PBEsol+U gives a Lu_Ca center in cotunnite-type CaH2 (1 in 8) (remark: doubtful) a net μ_spin per cell of 0.001 Bohr magnetons and a maximum spin magnetic moment on a single atom of 0.000 Bohr magnetons. PBEsol gives a V_Zn⁰ center in trigonal MgO2Zn in P3m1, #156 (under +2% of biaxial strain in the (0001) plane, 36-atom cell) a net μ_spin per cell of 2 Bohr magnetons and a maximum spin magnetic moment on a single atom of 0.230 Bohr magnetons. HSE06 predicts that a Sn_Se⁰ center in trigonal S3SeSnTi in P3m1, #156 (24-atom cell) (remark: doubtful) has a net μ_spin per cell of 2 Bohr magnetons and a maximum spin magnetic moment on a single atom of 0.645 Bohr magnetons. PBEsol predicts that Fe substituting for Mn in CsRbMnF6 in F-43m (1 in 4) has a net μ_spin per cell of 11 Bohr magnetons and a maximum spin magnetic moment on a single atom of 2.697 Bohr magnetons.